Computed values

When tetragonal ordered Hf0.75Ti0.25In0.5Al0.5 in I4mm is calculated with PBEsol, the formation energy per atom is -0.3 eV atom⁻¹.
We ran TM on trigonal Zr2HfC3(10-10) in P-3m1 (t_film = 8.5 Å) (remark: doubtful: it includes the strain energy of another functional's geometry) and found that its surface energy γ is 4.1 J/m².
When a neutral Ta vacancy in LaTaN2O in Pmc21 (40-atom cell, from the pure elements) is calculated with r2SCAN, the defect formation enthalpy ΔHf is 13.5 eV.
When tetragonal Al3Fe2(001) in I4/mmm (t_film = 21.4 Å) is calculated with PBEsol, the work function Φ is 3.3 eV.